DFT results

Calculations on gaseous Cr(C6H6)⁻ (sextet, in loosely held pieces, anion of: (benzene)chromium) with B2GP-PLYP-D3(BJ)//ωB97X-D3(BJ) yield an electronic energy of the octet relative to the sextet of 0.88 eV.